First-principles data

| crystal | symmetry | case | method | remark | result |
|---|---|---|---|---|---|
| Ho$_{0.5}$Gd$_{0.5}$TaO$_{4}$ | #13 | randomly mixed alloy | r²SCAN | - | average Gd–O nearest-neighbor distance 2.40 Å; average Ho–O nearest-neighbor distance 2.36 Å |
| Ni$_{21}$Ge$_{2}$B$_{6}$ | #225 | - | r²SCAN | - | ΔH$_{f}$ -0.26 eV atom⁻¹ |
| Zr6RuTe2 | P-62m | (10-10) surface, ending in Zr over Te | r²SCAN | - | surface energy γ 1.19 J m-2 |
| Y$_{4}$Ga$_{2}$O$_{9}$ | #14 | substitutional Cr on the Ga site, Wyckoff position 4e at (0.45, 0.17, 0.12) | r²SCAN with HSE06 band edges | - | triple donor level (3+/2+) above E$_{v}$ 1.11 eV; triple donor level (3+/2+) below E$_{c}$ 4.23 eV; double donor level (2+/+) above E$_{v}$ 1.76 eV; double donor level (2+/+) below E$_{c}$ 3.57 eV; donor level (+/0) above E$_{v}$ 3.50 eV; donor level (+/0) below E$_{c}$ 1.84 eV |
| BaMnF$_{4}$ | #36 | (010)-oriented surface, terminated by F over F and Ba | r²SCAN+U | - | surface energy γ 0.38 J m-2 |
| Sr3CaO4 | Cmmm | O vacancy, site 4i at 0 0.26 0, in the growth that favours it most | r²SCAN with HSE06 band edges | further charges may be stable | E$_{f}$(q = +2, E$_{F}$ = E$_{VBM}$) -5.23 eV; E$_{f}$(q = +1, E$_{F}$ = E$_{VBM}$) -2.90 eV; E$_{f}$(q = 0, E$_{F}$ = E$_{VBM}$) 1.13 eV |
| Y$_{2}$MoO$_{3}$(SeO$_{3}$)$_{3}$ | #2 | substitutional F on the O site, on the 2i (0.08, 0.6, 0.38) site | r²SCAN with HSE06 band edges | - | free-to-bound emission linewidth at 300 K (hole capture in charge state 0) 0.72 eV |
| MoTe$_{2}$ | #187 | neutral vacancy on the Mo sublattice, 1a site (0, 0, 0), Mo-rich conditions | r²SCAN+rVV10 | - | ΔE$_{f}$ 3.71 eV |
| KLaFe(CN)$_{6}$ | #163 | (10-10)-oriented surface, terminated by 2 N over KLaN$_{2}$ | r²SCAN | - | vertical relaxation of surface nitrogen (negative towards the centre of the slab) 0.04 Å |
| HfZr3Ga2 | Fmm2 | (001) surface, ending in 2 Zr over Hf and, on the other side, ending in Zr over 2 Ga | r²SCAN | - | surface energy γ̄ (mean of top and bottom surfaces) 2.03 J m-2; mean surface stress (f$_{xx}$ + f$_{yy}$)/2 (tension positive) 1.5 N/m |
| C17H17NO4Zn | C2 | N vacancy | r²SCAN+rVV10 with HSE06 band edges | - | donor level (+/0) above E$_{v}$ 0.72 eV; donor level (+/0) below E$_{c}$ 4.43 eV; acceptor level (0/-) above E$_{v}$ 3.63 eV; acceptor level (0/-) below E$_{c}$ 1.51 eV |
| alpha-TeO$_{2}$ | - | substitutional F on the O site | r²SCAN with HSE06 band edges | - | free-to-bound emission linewidth at 300 K (hole capture in charge state -1) 0.57 eV |